[DFT (PBEsol)] Rb4InHf3SbO12 (space group P3m1): G = 64 GPa, modulus of elasticity = 168 GPa
[r2SCAN meta-GGA] B3 calcium telluride: G = 4 GPa, modulus of elasticity = 12 GPa
[r2SCAN meta-GGA] Mg4NiRh6As6 (space group P42/mmc): G = 66 GPa, modulus of elasticity = 171 GPa
[r2SCAN meta-GGA] Li8Ti12B32Cl (space group R-3m): G = 74 GPa, modulus of elasticity = 179 GPa
[r2SCAN meta-GGA] Ti7Tl2Ga2B8 (space group Pmn21): G = 112 GPa, modulus of elasticity = 273 GPa
[r2SCAN meta-GGA] Y2OsRh (space group Fm-3m): G = 55 GPa, modulus of elasticity = 144 GPa
[r2SCAN meta-GGA] TaPt3 (space group Pmmn): G = 114 GPa, modulus of elasticity = 302 GPa
[r2SCAN meta-GGA] Al2Si2O7 (space group P21/c): G = 121 GPa, modulus of elasticity = 299 GPa
[r2SCAN+rVV10] CH3NH3TlGe2Cl6 (space group P1): G = 5 GPa, modulus of elasticity = 13 GPa
[r2SCAN meta-GGA] Ti9O2N4 (space group P-3c1): G = 139 GPa, modulus of elasticity = 347 GPa
[r2SCAN meta-GGA] ScNbRu2 (space group F-43m): G = 47 GPa, modulus of elasticity = 130 GPa
[r2SCAN+U] Cu3Ge2Nb2O12 (space group Pn-3): G = 126 GPa, modulus of elasticity = 320 GPa
[r2SCAN meta-GGA] B2 FeCo (space group Pm-3m): G = 119 GPa, modulus of elasticity = 297 GPa
[r2SCAN meta-GGA] HfNi4Cu (space group F-43m): G = 94 GPa, modulus of elasticity = 245 GPa
[r2SCAN meta-GGA] Nb2Mn2FeSi (space group Cmcm): G = 120 GPa, modulus of elasticity = 297 GPa
[r2SCAN meta-GGA] Zn5OS4 (space group P1): G = 35 GPa, modulus of elasticity = 92 GPa